{"compound": "Co", "space_group": "No. 194", "system": "[10-10] tensile deformation with full transverse and shear relaxation", "method": "PBEsol", "remark": "this method missed its lab check; in PBEsol an instability sets in before the peak", "ideal tensile strength σ_ideal at the first Cauchy stress maximum [GPa]": 31.5, "ratio of theoretical strength to Young's modulus (σ_th/E)": 0.099}
{"compound": "BAs", "space_group": "No. 216", "system": "uniaxial tension along [111] superimposed on a constant hydrostatic tensile stress of 2 GPa, other stress components relaxed, stress and strain relative to the hydrostatic state", "method": "RPBE", "remark": "not checked against measurements", "ideal tensile strength σ_ideal at the first Cauchy stress maximum [GPa]": 22.5, "engineering strain at the peak of the tensile stress–strain curve [%]": 13.8}
{"compound": "Cu", "space_group": "No. 225", "system": "ordered substitutional alloy with Pt occupying 1/16 of the Cu sites, neutral Cu15Pt cell with Im-3m symmetry, [110] tension, lateral contraction and shears free to relax", "method": "r2SCAN", "remark": "not checked against measurements; earlier instabilities weren't tested", "ideal tensile strength σ_ideal at the first Cauchy stress maximum [GPa]": 5.51, "engineering strain at the peak of the tensile stress–strain curve [%]": 7.5}
{"compound": "ZrO2", "space_group": "No. 137", "system": "tetragonal structure, uniaxial tension along [110], other stresses relaxed", "method": "r2SCAN", "remark": "this method missed its lab check; in r2SCAN an instability sets in before the peak", "ideal tensile strength σ_ideal at the first Cauchy stress maximum [GPa]": 97.1, "ratio of theoretical strength to Young's modulus (σ_th/E)": 0.226}
{"compound": "CdS", "space_group": "P63mc", "system": "wurtzite structure, in tension along [2-1-10], other stresses relaxed", "method": "r2SCAN", "remark": "this method missed its lab check", "ideal tensile strength σ_ideal at the first Cauchy stress maximum [GPa]": 6.08, "ratio of theoretical strength to Young's modulus (σ_th/E)": 0.125}
{"compound": "Ag3Sn", "space_group": "No. 59", "system": "D0a, b < c < a, uniaxial tension along [100], other stresses relaxed", "method": "RPBE", "remark": "the same calculation in r2SCAN missed its lab check", "ideal tensile strength σ_ideal at the first Cauchy stress maximum [GPa]": 2.12}
{"compound": "NbN", "space_group": "No. 225", "system": "constant hydrostatic P = 8 GPa, tension ∥ [111], other σ_ij relaxed, σ and ε referenced to the state under P alone", "method": "r2SCAN", "remark": "not checked against measurements; in r2SCAN the structure is unstable, or nearly so, even before it's strained; another distortion may set in much earlier; earlier instabilities weren't tested", "ideal tensile strength σ_ideal at the first Cauchy stress maximum [GPa]": 111.5, "engineering strain at the peak of the tensile stress–strain curve [%]": 55}
{"compound": "W", "space_group": "Im-3m", "system": "ordered alloy with Pb on 1 of 16 W sites, neutral W15Pb cell of symmetry Pm-3m, in tension along [100], other stresses relaxed", "method": "RPBE", "remark": "not checked against measurements; earlier instabilities weren't tested", "ideal tensile strength σ_ideal at the first Cauchy stress maximum [GPa]": 19.2, "engineering strain at the peak of the tensile stress–strain curve [%]": 16.5, "relative change in theoretical tensile strength σ_th vs. the pure host [%]": -30.1}